Relaxed structures from a DFT study of atomic I adsorbed on Si-terminated TaSi2(10-12) precovered with 15.7 Si per nm²

They can include metastable forms and reference structures, such as a clean host or a free molecule. Learned potentials proposed many of the starting structures, and made any amorphous part.

A slab (ISi84Ta27), relaxed in rev-vdW-DF2 with the first 45 atoms held:
112
Lattice="14.3049 0 0 -4.6427 10.6756 0 0 0 25" pbc="T T F"
Si 10.787 1.638 6
Si 6.519 2.264 6.038
Si -0.298 5.197 6
Si 9.74 5.822 6.038
Si 2.923 8.755 6
Si -1.344 9.381 6.038
Si 13.721 0.529 6.488
Si 2.636 4.087 6.488
Si 5.857 7.646 6.488
Ta 8.317 0.564 6.88
Si 4.068 1.101 6.86
Ta 11.538 4.123 6.88
Si 7.289 4.66 6.86
Ta 0.454 7.681 6.88
Si 10.509 8.218 6.86
Ta 0.257 3.004 7.31
Ta 3.478 6.563 7.31
Ta 6.698 10.121 7.31
Ta 1.67 0.107 7.74
Ta 4.891 3.665 7.74
Ta 8.112 7.224 7.74
Si 9.069 3.049 7.759
Si -2.015 6.607 7.759
Si 1.205 10.166 7.759
Si 12.182 1.921 8.132
Si 1.098 5.48 8.132
Si 4.319 9.038 8.132
Si 6.761 2.045 8.581
Si 2.493 2.671 8.62
Si 9.981 5.604 8.581
Si 5.714 6.229 8.62
Si -1.103 9.162 8.581
Si 8.935 9.788 8.62
Si 9.695 0.936 9.069
Si -1.389 4.494 9.069
Si 1.831 8.053 9.069
Si 0.042 1.508 9.442
Si 3.263 5.067 9.442
Si 6.483 8.625 9.442
Ta 4.291 0.971 9.461
Ta 7.512 4.53 9.461
Ta 10.733 8.088 9.461
Ta 10.536 3.411 9.891
Ta -0.548 6.97 9.891
Ta 2.672 10.528 9.891
Ta 11.954 0.52 10.33
Si 5.036 3.45 10.318
Ta 0.872 4.074 10.336
Si 8.271 7.043 10.346
Ta 4.079 7.623 10.34
Si -2.846 10.574 10.297
Si 8.185 2.289 10.693
Si 11.397 5.879 10.668
Si 0.296 9.43 10.674
Si 2.751 2.466 11.168
Si 12.774 3.061 11.177
Si 5.906 5.972 11.194
Si 1.716 6.649 11.187
Si 9.156 9.523 11.209
Si 4.919 10.169 11.221
Si 5.724 1.305 11.592
Si 8.885 4.949 11.645
Si -2.189 8.431 11.653
Ta 6.739 8.481 12.002
Ta 0.287 1.4 12.087
Si 10.386 1.908 12.066
Ta 3.472 4.944 12.134
Si -0.733 5.497 12.124
Si 2.464 9.021 12.05
Ta 3.25 0.237 12.379
Ta 6.521 3.724 12.452
Ta 9.722 7.316 12.623
Ta 11.129 4.468 12.796
Si 12.131 0.222 12.928
Ta 7.936 0.919 12.925
Si 1.022 3.902 12.944
Ta 0.069 8.066 12.856
Si 4.457 7.543 12.978
Si 7.335 6.216 13.226
Si -3.651 9.748 13.156
Si 4.284 2.546 13.266
Si 8.894 3.295 13.469
Si -2.17 6.821 13.617
Si 1.674 6.29 13.741
Si 0.883 10.483 13.682
Si -1.161 3.267 13.892
Si 10.119 0.224 14.193
Si 1.835 1.5 14.318
Si 3.589 9.325 14.398
Si 7.557 8.429 14.524
Si 4.383 5.729 14.606
Si 13.805 0.658 14.682
Si 2.786 3.693 14.657
Si 6.326 2.161 14.862
Si 6.501 4.651 15.023
Si -1.41 10.284 14.986
Si 10.704 3.476 15.178
Si 10.439 5.878 15.157
Si 9.868 8.854 15.248
Si -0.939 7.974 15.4
Si 1.416 8.668 15.37
Si 8.737 1.923 15.495
Si 8.119 6.298 15.604
Si 5.582 9.091 15.895
Si 2.57 6.6 15.994
Si -0.716 4.239 16.121
Si 5.244 0.284 16.167
Si 12.491 2.097 16.184
Si 1.601 4.542 16.521
Si 10.474 0.668 16.621
Si -2.004 6.228 16.663
I 2.518 3.195 18.416

A slab (ISi84Ta27), relaxed in rev-vdW-DF2 with the first 45 atoms held:
112
Lattice="14.3049 0 0 -4.6427 10.6756 0 0 0 25" pbc="T T F"
Si 10.787 1.638 6
Si 6.519 2.264 6.038
Si -0.298 5.197 6
Si 9.74 5.822 6.038
Si 2.923 8.755 6
Si -1.344 9.381 6.038
Si 13.721 0.529 6.488
Si 2.636 4.087 6.488
Si 5.857 7.646 6.488
Ta 8.317 0.564 6.88
Si 4.068 1.101 6.86
Ta 11.538 4.123 6.88
Si 7.289 4.66 6.86
Ta 0.454 7.681 6.88
Si 10.509 8.218 6.86
Ta 0.257 3.004 7.31
Ta 3.478 6.563 7.31
Ta 6.698 10.121 7.31
Ta 1.67 0.107 7.74
Ta 4.891 3.665 7.74
Ta 8.112 7.224 7.74
Si 9.069 3.049 7.759
Si -2.015 6.607 7.759
Si 1.205 10.166 7.759
Si 12.182 1.921 8.132
Si 1.098 5.48 8.132
Si 4.319 9.038 8.132
Si 6.761 2.045 8.581
Si 2.493 2.671 8.62
Si 9.981 5.604 8.581
Si 5.714 6.229 8.62
Si -1.103 9.162 8.581
Si 8.935 9.788 8.62
Si 9.695 0.936 9.069
Si -1.389 4.494 9.069
Si 1.831 8.053 9.069
Si 0.042 1.508 9.442
Si 3.263 5.067 9.442
Si 6.483 8.625 9.442
Ta 4.291 0.971 9.461
Ta 7.512 4.53 9.461
Ta 10.733 8.088 9.461
Ta 10.536 3.411 9.891
Ta -0.548 6.97 9.891
Ta 2.672 10.528 9.891
Ta 11.955 0.52 10.326
Si 5.03 3.451 10.321
Ta 0.866 4.061 10.309
Si 8.267 7.044 10.346
Ta 4.077 7.627 10.34
Si -2.845 10.571 10.3
Si 8.185 2.293 10.688
Si 11.399 5.88 10.667
Si 0.295 9.425 10.684
Si 2.756 2.466 11.164
Si 12.774 3.058 11.175
Si 5.89 5.971 11.2
Si 1.717 6.645 11.196
Si 9.159 9.521 11.205
Si 4.92 10.176 11.218
Si 5.717 1.308 11.593
Si 8.883 4.954 11.641
Si -2.182 8.427 11.664
Ta 6.741 8.49 12.002
Ta 0.284 1.383 12.069
Si 10.384 1.913 12.061
Si -0.714 5.49 12.135
Si 2.466 9.021 12.058
Ta 3.443 4.937 12.157
Ta 3.25 0.241 12.39
Ta 6.52 3.729 12.452
Ta 9.72 7.318 12.619
Ta 11.127 4.476 12.792
Si 12.143 0.231 12.919
Ta 7.933 0.934 12.915
Si 1.03 3.824 12.891
Ta 0.082 8.05 12.879
Si 4.469 7.575 12.971
Si 7.323 6.216 13.222
Si -3.65 9.744 13.157
Si 4.296 2.557 13.272
Si 8.893 3.304 13.462
Si -2.177 6.824 13.629
Si 0.893 10.485 13.687
Si 1.512 6.135 13.771
Si -1.179 3.288 13.912
Si 10.13 0.257 14.173
Si 1.817 1.505 14.324
Si 3.603 9.362 14.388
Si 7.57 8.421 14.515
Si 4.297 5.821 14.641
Si 13.807 0.668 14.681
Si 2.788 3.678 14.677
Si 6.32 2.176 14.877
Si 6.415 4.681 15.007
Si -1.396 10.301 14.992
Si 10.374 5.911 15.138
Si 10.687 3.514 15.179
Si 9.867 8.848 15.242
Si 1.437 8.629 15.338
Si -0.974 7.987 15.412
Si 8.727 1.943 15.49
Si 8.053 6.288 15.618
Si 5.605 9.12 15.855
Si 1.362 4.997 15.992
Si 5.281 0.252 16.162
Si 12.483 2.111 16.18
Si -0.856 4.312 16.16
Si 2.743 6.81 16.269
Si 10.47 0.679 16.601
Si -2.128 6.306 16.694
I 3.75 7.376 18.497

A slab (ISi84Ta27), relaxed in rev-vdW-DF2 with the first 45 atoms held:
112
Lattice="14.3049 0 0 -4.6427 10.6756 0 0 0 25" pbc="T T F"
Si 10.787 1.638 6
Si 6.519 2.264 6.038
Si -0.298 5.197 6
Si 9.74 5.822 6.038
Si 2.923 8.755 6
Si -1.344 9.381 6.038
Si 13.721 0.529 6.488
Si 2.636 4.087 6.488
Si 5.857 7.646 6.488
Ta 8.317 0.564 6.88
Si 4.068 1.101 6.86
Ta 11.538 4.123 6.88
Si 7.289 4.66 6.86
Ta 0.454 7.681 6.88
Si 10.509 8.218 6.86
Ta 0.257 3.004 7.31
Ta 3.478 6.563 7.31
Ta 6.698 10.121 7.31
Ta 1.67 0.107 7.74
Ta 4.891 3.665 7.74
Ta 8.112 7.224 7.74
Si 9.069 3.049 7.759
Si -2.015 6.607 7.759
Si 1.205 10.166 7.759
Si 12.182 1.921 8.132
Si 1.098 5.48 8.132
Si 4.319 9.038 8.132
Si 6.761 2.045 8.581
Si 2.493 2.671 8.62
Si 9.981 5.604 8.581
Si 5.714 6.229 8.62
Si -1.103 9.162 8.581
Si 8.935 9.788 8.62
Si 9.695 0.936 9.069
Si -1.389 4.494 9.069
Si 1.831 8.053 9.069
Si 0.042 1.508 9.442
Si 3.263 5.067 9.442
Si 6.483 8.625 9.442
Ta 4.291 0.971 9.461
Ta 7.512 4.53 9.461
Ta 10.733 8.088 9.461
Ta 10.536 3.411 9.891
Ta -0.548 6.97 9.891
Ta 2.672 10.528 9.891
Ta 11.954 0.52 10.328
Si 5.03 3.452 10.322
Ta 0.864 4.06 10.314
Si 8.267 7.044 10.342
Ta 4.077 7.621 10.33
Si -2.847 10.579 10.301
Si 8.187 2.291 10.685
Si 11.399 5.875 10.666
Si 0.291 9.428 10.679
Si 2.757 2.469 11.168
Si 12.774 3.064 11.196
Si 5.898 5.974 11.211
Si 1.705 6.639 11.2
Si 9.159 9.532 11.209
Si 4.922 10.177 11.216
Si 5.707 1.312 11.603
Si 8.884 4.951 11.643
Si -2.179 8.454 11.654
Ta 0.294 1.381 12.049
Ta 6.744 8.493 12.004
Si 2.463 9.012 12.042
Si 10.391 1.915 12.07
Si -0.694 5.488 12.123
Ta 3.448 4.944 12.151
Ta 3.244 0.245 12.4
Ta 6.516 3.73 12.458
Ta 9.73 7.32 12.579
Ta 11.124 4.493 12.823
Si 12.141 0.239 12.928
Ta 7.93 0.936 12.909
Si 1.004 3.839 12.911
Ta 0.087 8.046 12.859
Si 4.478 7.573 12.955
Si 7.341 6.222 13.245
Si -3.667 9.743 13.167
Si 4.279 2.579 13.284
Si 8.891 3.298 13.466
Si -2.165 6.843 13.543
Si 0.88 10.476 13.702
Si 1.627 6.265 13.847
Si -1.167 3.379 13.983
Si 10.118 0.234 14.182
Si 1.786 1.526 14.317
Si 3.575 9.367 14.359
Si 7.494 8.393 14.549
Si 4.259 5.84 14.62
Si 13.779 0.715 14.673
Si 2.746 3.701 14.674
Si 6.312 2.173 14.876
Si 6.37 4.677 14.998
Si -1.407 10.363 15.027
Si 10.265 5.971 15.082
Si 10.632 3.56 15.215
Si 9.804 8.837 15.23
Si 1.444 8.62 15.344
Si -0.983 8.039 15.375
Si 8.701 1.934 15.491
Si 7.962 6.269 15.697
Si 5.514 9.085 15.893
Si 1.442 5.139 16.023
Si 5.289 0.267 16.174
Si 12.431 2.139 16.161
Si -0.742 4.286 16.229
Si -2.109 6.249 16.448
Si 2.926 6.943 16.395
Si 10.431 0.668 16.598
I -2.718 6.78 18.808

A slab (ISi84Ta27), relaxed in rev-vdW-DF2 with the first 45 atoms held:
112
Lattice="14.3049 0 0 -4.6427 10.6756 0 0 0 25" pbc="T T F"
Si 10.787 1.638 6
Si 6.519 2.264 6.038
Si -0.298 5.197 6
Si 9.74 5.822 6.038
Si 2.923 8.755 6
Si -1.344 9.381 6.038
Si 13.721 0.529 6.488
Si 2.636 4.087 6.488
Si 5.857 7.646 6.488
Ta 8.317 0.564 6.88
Si 4.068 1.101 6.86
Ta 11.538 4.123 6.88
Si 7.289 4.66 6.86
Ta 0.454 7.681 6.88
Si 10.509 8.218 6.86
Ta 0.257 3.004 7.31
Ta 3.478 6.563 7.31
Ta 6.698 10.121 7.31
Ta 1.67 0.107 7.74
Ta 4.891 3.665 7.74
Ta 8.112 7.224 7.74
Si 9.069 3.049 7.759
Si -2.015 6.607 7.759
Si 1.205 10.166 7.759
Si 12.182 1.921 8.132
Si 1.098 5.48 8.132
Si 4.319 9.038 8.132
Si 6.761 2.045 8.581
Si 2.493 2.671 8.62
Si 9.981 5.604 8.581
Si 5.714 6.229 8.62
Si -1.103 9.162 8.581
Si 8.935 9.788 8.62
Si 9.695 0.936 9.069
Si -1.389 4.494 9.069
Si 1.831 8.053 9.069
Si 0.042 1.508 9.442
Si 3.263 5.067 9.442
Si 6.483 8.625 9.442
Ta 4.291 0.971 9.461
Ta 7.512 4.53 9.461
Ta 10.733 8.088 9.461
Ta 10.536 3.411 9.891
Ta -0.548 6.97 9.891
Ta 2.672 10.528 9.891
Ta 11.955 0.518 10.324
Si 5.035 3.452 10.33
Ta 0.864 4.068 10.316
Si 8.263 7.037 10.345
Ta 4.079 7.62 10.33
Si -2.844 10.569 10.303
Si 8.187 2.288 10.684
Si 11.402 5.879 10.671
Si 0.291 9.432 10.677
Si 2.754 2.473 11.172
Si 12.778 3.062 11.173
Si 5.902 5.975 11.204
Si 1.704 6.643 11.201
Si 9.148 9.515 11.212
Si 4.926 10.177 11.209
Si 5.714 1.316 11.598
Si 8.905 4.925 11.607
Si -2.162 8.436 11.652
Ta 6.728 8.49 12.026
Si 2.466 9.01 12.041
Ta 0.286 1.389 12.08
Si 10.395 1.904 12.073
Si -0.706 5.498 12.135
Ta 3.447 4.95 12.153
Ta 3.246 0.252 12.396
Ta 6.531 3.745 12.468
Ta 9.773 7.286 12.558
Ta 11.109 4.478 12.812
Si 12.156 0.229 12.919
Ta 7.933 0.931 12.905
Si 1.023 3.857 12.917
Ta 0.089 8.072 12.865
Si 4.461 7.545 12.952
Si 7.366 6.205 13.176
Si -3.655 9.719 13.161
Si 4.287 2.576 13.281
Si 8.901 3.284 13.47
Si -2.12 6.796 13.644
Si 0.89 10.486 13.701
Si 1.631 6.282 13.833
Si -1.184 3.209 13.865
Si 10.124 0.169 14.141
Si 1.797 1.509 14.334
Si 3.554 9.357 14.336
Si 4.263 5.815 14.633
Si 7.455 8.266 14.604
Si 13.796 0.626 14.688
Si 2.755 3.696 14.679
Si 6.323 2.176 14.877
Si 6.348 4.653 15.014
Si 10.114 6.04 15.028
Si -1.386 10.35 15.006
Si 10.637 3.552 15.223
Si 9.801 8.691 15.171
Si -0.912 8.057 15.408
Si 1.473 8.639 15.376
Si 8.719 1.9 15.479
Si 7.887 6.2 15.854
Si 5.455 9.029 15.894
Si 1.459 5.154 16.018
Si 12.444 2.088 16.131
Si -0.703 4.217 16.079
Si 5.291 0.278 16.179
Si -2.083 6.159 16.166
Si 2.964 6.95 16.402
Si 10.448 0.607 16.549
I 7.488 6.625 18.295

A slab (ISi84Ta27), relaxed in rev-vdW-DF2 with the first 45 atoms held:
112
Lattice="14.3049 0 0 -4.6427 10.6756 0 0 0 25" pbc="T T F"
Si 10.787 1.638 6
Si 6.519 2.264 6.038
Si -0.298 5.197 6
Si 9.74 5.822 6.038
Si 2.923 8.755 6
Si -1.344 9.381 6.038
Si 13.721 0.529 6.488
Si 2.636 4.087 6.488
Si 5.857 7.646 6.488
Ta 8.317 0.564 6.88
Si 4.068 1.101 6.86
Ta 11.538 4.123 6.88
Si 7.289 4.66 6.86
Ta 0.454 7.681 6.88
Si 10.509 8.218 6.86
Ta 0.257 3.004 7.31
Ta 3.478 6.563 7.31
Ta 6.698 10.121 7.31
Ta 1.67 0.107 7.74
Ta 4.891 3.665 7.74
Ta 8.112 7.224 7.74
Si 9.069 3.049 7.759
Si -2.015 6.607 7.759
Si 1.205 10.166 7.759
Si 12.182 1.921 8.132
Si 1.098 5.48 8.132
Si 4.319 9.038 8.132
Si 6.761 2.045 8.581
Si 2.493 2.671 8.62
Si 9.981 5.604 8.581
Si 5.714 6.229 8.62
Si -1.103 9.162 8.581
Si 8.935 9.788 8.62
Si 9.695 0.936 9.069
Si -1.389 4.494 9.069
Si 1.831 8.053 9.069
Si 0.042 1.508 9.442
Si 3.263 5.067 9.442
Si 6.483 8.625 9.442
Ta 4.291 0.971 9.461
Ta 7.512 4.53 9.461
Ta 10.733 8.088 9.461
Ta 10.536 3.411 9.891
Ta -0.548 6.97 9.891
Ta 2.672 10.528 9.891
Ta 11.948 0.516 10.327
Si 5.046 3.45 10.322
Ta 0.869 4.078 10.345
Si 8.28 7.045 10.335
Ta 4.082 7.622 10.332
Si -2.831 10.573 10.302
Si 8.166 2.285 10.699
Si 11.401 5.883 10.669
Si 0.292 9.436 10.684
Si 2.76 2.475 11.179
Si 12.78 3.063 11.158
Si 5.931 5.984 11.18
Si 1.701 6.66 11.193
Si 9.162 9.527 11.186
Si 4.925 10.162 11.22
Si 8.871 4.946 11.643
Si 5.667 1.319 11.67
Si -2.172 8.415 11.653
Ta 3.494 5.006 12.025
Ta 6.767 8.488 12.001
Si 2.475 9.01 12.036
Ta 0.303 1.412 12.11
Si 10.388 1.903 12.052
Si -0.692 5.438 12.119
Ta 3.249 0.217 12.396
Ta 6.508 3.73 12.471
Ta 9.734 7.308 12.596
Ta 11.115 4.457 12.776
Si 12.145 0.233 12.925
Ta 7.927 0.888 12.939
Ta 0.08 8.019 12.88
Si 1.177 3.818 13.041
Si 4.518 7.537 12.974
Si -3.64 9.719 13.13
Si 7.338 6.221 13.237
Si 4.1 2.826 13.359
Si 8.9 3.272 13.441
Si -2.143 6.775 13.609
Si 1.739 6.065 13.743
Si 0.939 10.44 13.672
Si -1.191 3.21 13.812
Si 10.132 0.189 14.19
Si 1.815 1.508 14.262
Si 4.337 5.593 14.45
Si 3.596 9.29 14.415
Si 7.604 8.427 14.516
Si 13.841 0.563 14.693
Si 6.475 2.296 14.804
Si -1.438 10.005 14.874
Si 6.489 4.721 15.051
Si 10.442 5.866 15.126
Si 1.568 8.122 15.144
Si 10.694 3.475 15.159
Si 9.95 8.813 15.219
Si 8.785 1.913 15.507
Si -0.775 7.81 15.482
Si 3.228 2.767 15.644
Si 8.138 6.33 15.643
Si 4.827 0.908 15.874
Si 1.563 4.417 15.897
Si 5.597 9.052 15.881
Si 12.454 2.006 16.096
Si -0.747 4.095 16.114
Si 2.811 6.343 16.158
Si 10.467 0.618 16.641
Si -2.006 6.116 16.668
I 5.94 0.117 17.973

A slab (Si84Ta27), relaxed in rev-vdW-DF2 with the first 45 atoms held:
111
Lattice="14.3049 0 0 -4.6427 10.6756 0 0 0 25" pbc="T T F"
Si 10.787 1.638 6
Si 6.519 2.264 6.038
Si -0.298 5.197 6
Si 9.74 5.822 6.038
Si 2.923 8.755 6
Si -1.344 9.381 6.038
Si 13.721 0.529 6.488
Si 2.636 4.087 6.488
Si 5.857 7.646 6.488
Ta 8.317 0.564 6.88
Si 4.068 1.101 6.86
Ta 11.538 4.123 6.88
Si 7.289 4.66 6.86
Ta 0.454 7.681 6.88
Si 10.509 8.218 6.86
Ta 0.257 3.004 7.31
Ta 3.478 6.563 7.31
Ta 6.698 10.121 7.31
Ta 1.67 0.107 7.74
Ta 4.891 3.665 7.74
Ta 8.112 7.224 7.74
Si 9.069 3.049 7.759
Si -2.015 6.607 7.759
Si 1.205 10.166 7.759
Si 12.182 1.921 8.132
Si 1.098 5.48 8.132
Si 4.319 9.038 8.132
Si 6.761 2.045 8.581
Si 2.493 2.671 8.62
Si 9.981 5.604 8.581
Si 5.714 6.229 8.62
Si -1.103 9.162 8.581
Si 8.935 9.788 8.62
Si 9.695 0.936 9.069
Si -1.389 4.494 9.069
Si 1.831 8.053 9.069
Si 0.042 1.508 9.442
Si 3.263 5.067 9.442
Si 6.483 8.625 9.442
Ta 4.291 0.971 9.461
Ta 7.512 4.53 9.461
Ta 10.733 8.088 9.461
Ta 10.536 3.411 9.891
Ta -0.548 6.97 9.891
Ta 2.672 10.528 9.891
Ta 11.95 0.517 10.33
Si 5.044 3.454 10.319
Ta 0.867 4.077 10.342
Si 8.28 7.047 10.337
Ta 4.085 7.619 10.335
Si -2.834 10.57 10.296
Si 8.166 2.283 10.7
Si 11.402 5.886 10.674
Si 0.291 9.438 10.688
Si 2.759 2.475 11.168
Si 12.779 3.066 11.158
Si 5.937 5.979 11.177
Si 1.702 6.666 11.199
Si 9.165 9.523 11.199
Si 4.925 10.165 11.229
Si 8.872 4.946 11.641
Si 5.664 1.332 11.655
Si -2.168 8.415 11.668
Ta 3.496 5.005 12.016
Ta 6.766 8.486 12.001
Si 2.482 9.008 12.036
Ta 0.3 1.417 12.097
Si 10.389 1.907 12.055
Si -0.69 5.444 12.129
Ta 3.249 0.222 12.382
Ta 6.498 3.722 12.479
Ta 9.737 7.303 12.6
Ta 11.115 4.456 12.778
Si 12.135 0.229 12.93
Ta 0.097 8.022 12.889
Ta 7.919 0.89 12.952
Si 1.183 3.814 13.035
Si 4.523 7.533 12.984
Si -3.632 9.721 13.146
Si 7.338 6.215 13.239
Si 4.075 2.8 13.35
Si 8.893 3.276 13.446
Si -2.129 6.788 13.629
Si 0.959 10.472 13.616
Si 1.767 6.052 13.741
Si -1.184 3.212 13.805
Si 10.125 0.208 14.207
Si 1.843 1.483 14.223
Si 4.397 5.561 14.433
Si 3.595 9.28 14.425
Si 7.595 8.436 14.518
Si 13.834 0.589 14.685
Si 6.401 2.188 14.854
Si -1.087 10.209 14.931
Si 6.537 4.653 15.049
Si 10.455 5.87 15.13
Si 10.694 3.477 15.16
Si 1.585 8.068 15.168
Si 9.909 8.818 15.226
Si 8.765 1.928 15.507
Si -0.778 7.905 15.486
Si 8.14 6.321 15.634
Si 3.251 2.661 15.654
Si 1.622 4.351 15.908
Si 5.604 9.073 15.891
Si 12.466 2.031 16.106
Si -0.708 4.114 16.087
Si 2.855 6.288 16.139
Si 4.921 1.018 16.428
Si 10.471 0.646 16.648
Si -1.972 6.147 16.642
